First-principles data

| compound | space group | case | theory | remark | d_min(H–Si), q = -2 [angstrom] | off-centre displacement of the H atom at charge -2 [angstrom] |
|---|---|---|---|---|---|---|
| disilicon dinitride oxide (Si2ON2) | No. 36 | H(O) | DFT (r2SCAN) | this charge state isn't settled | 1.58 | 1.50 |